Calculated properties

crystal & symmetry & case & functional & remark & total magnetic moment per atom [μ_B/atom] \\
\hline
nickel thiophosphate & C2/m & - & PBE+D3(BJ) & not the ground state & 0.39 \\
cubic Mo$_{4}$GaS$_{8}$(001) surface & - & 4.8 Å film & LDA & - & 0.00 \\
rubidium nickel chloride & P6$_{3}$/mmc & - & r2SCAN+rVV10 & - & 0.40 \\
FePt4Ni3 & P-4m2 & - & WC & - & 0.74 \\